| crystal | case | theory | remark | C_Q (e²qQ/h) of ¹⁷O [MHz] | asymmetry η_Q of the quadrupole coupling tensor |
|---|---|---|---|---|---|
| low-density non-crystalline InGaZnO₄ (mass density 5.24 g/cm³) | O atom (bonded to 3 In and 1 Zn at 2.06 to 2.27 Å), defect-free, melt-quenched sample 5 | DFT-r2SCAN | such values missed their lab check; a learned potential made the glass | 3.71 | 0.35 |